Simulation summary

Q: What does PET-MAD-S 1.6 (machine-learned potential) give for NbW₂Al₅ (No. 123)?
A: The lowest optical phonon frequency at Γ (imaginary shown as negative) is 71.72 cm⁻¹.

Task: estimate the DFT (PBEsol) result for CeNi2In (Fm-3m) (on the lattice of CeAu2In).
Answer: average nearest-neighbor distance 3.032 angstrom and mean Ni-site bond distance (CN = 8) 3.032 angstrom

Task: estimate the hybrid DFT (HSE06) result for Al3PtAu2 (P4/mmm).
Answer: calculated E_gap 0.00 eV

Task: estimate the PET-MAD-S 1.6 (machine-learned potential) result for Pb₂SrCaTe₄ (No. 10).
Answer: mean atomic volume 34.9 A^3/atom

Task: estimate the DFT (PBEsol) result for Zr₂FeIr₂CoAl₂ (No. 115) (+1% [001] uniaxial strain).
Answer: average DOS within approximately ±0.2 eV of the Fermi level 0.322 states/eV per atom, spin polarisation in the vicinity of the Fermi level -6.34 %, maximum local spin moment 0.949 μ_B, strain energy 0.645 meV/atom and uniaxial stress (tension positive) 1.546 GPa

Task: estimate the PET-OMat-S (machine-learned potential) result for Mg₂Fe₃Al (No. 166) (remark: without LO-TO splitting).
Answer: highest-frequency Γ mode without LO–TO splitting 405 cm⁻¹

Task: estimate the DFT (PBEsol) result for MgAgAs-type ErNiSb (+2% biaxial strain in (110), no Poisson relaxation).
Answer: magnetic moment per atom 0.95 Bohr magnetons per atom

Q: What does PET-OMat-S (machine-learned potential) give for Ni₃Tl₂Se₂ (No. 166)?
A: The G_Hill is 23.79 GPa, the Young's modulus E in the Hill approximation is 61.88 GPa, the C11 is 91.36 GPa, the C12 is 50.78 GPa, the C13 is 34.77 GPa and the C33 is 60.34 GPa.

Task: estimate the MACE-MPA-0 (machine-learned potential) result for MnCo₅Tl₆ (No. 65) ((001)-plane biaxial strain: -1%).
Answer: mean atomic volume 17.2 A^3/atom

Q: What does DFT (PBEsol) give for Ga5AlN6 (Pmm2)?
A: The G_Hill is 108.4 GPa, the Young's modulus E in the Hill approximation is 273.3 GPa, the Poisson's ratio (Voigt–Reuss–Hill average) is 0.261, the Vickers hardness (empirical model) is 16.37 GPa and the longitudinal wave velocity of the polycrystalline aggregate is 7.683 km/s.

Q: What does DFT (r2SCAN) give for LaCuO3 (R-3c) (+2% uniaxial strain along [11-20], other dimensions held)?
A: The calculated E_gap is 0.00 eV.

Task: estimate the optPBE-vdW result for NaKMg2BiSb (Aem2).
Answer: ΔE_f -0.53 eV atom⁻¹

Task: estimate the hybrid DFT (HSE06) result for paraelectric LiTaO₃ (remark: doubtful).
Answer: electron effective mass 0.63 mₑ

Task: estimate the DFT (LDA) result for Al₃S₂ (No. 166).
Answer: calculated E_gap 0.00 eV

Q: What does DFT (PBEsol) give for Ti₂TaMoC₃ (No. 2) (ordered, space group P1̄, 80% unlike pairs)?
A: The average DOS within approximately ±0.4 eV of the Fermi level is 0.428 states/eV per atom.

Q: What does DFT (r2SCAN) give for Nb6Pt7 (R-3m)?
A: The C33 is 432.5 GPa, the C44 is 40.30 GPa, the Poisson's ratio (Voigt–Reuss–Hill average) is 0.345, the longitudinal wave velocity of the polycrystalline aggregate is 4.934 km/s, the transverse sound velocity v_t of the polycrystalline aggregate is 2.401 km/s and the Θ_D (elastic) is 314.5 K.